Computed values

Crystal  System  Theory  Remark  Surface energy (mean of both faces, relative to the crystal and free HF and H2O at 0 K) [J/m²]  Energy relative to the bulk monoclinic (P21/c) phase and free HF and H2O at 0 K [meV per cation]  Energy of the crystal that it was cut from relative to the bulk monoclinic (P21/c) phase [meV per cation]  Energy change from the bare film (per O replaced by 2 F, taking up HF and giving off H2O, negative if favorable) [eV]  Magnitude of the difference between its faces' vacuum levels [eV]  Change in ionisation energy from the bare film (from the bulk band edge, mean of both faces) [eV]
free-standing (010) slab of polar orthorhombic (Pca21) HfO2 with 6 cation layers  polar axis c, with 1 × (O replaced by 2 F) on each face per 26 Å² cell  HSE06 on r2SCAN+rVV10 geometries  not checked against measurements  0.40  181.6  72.4  -2.513  0.01  1.33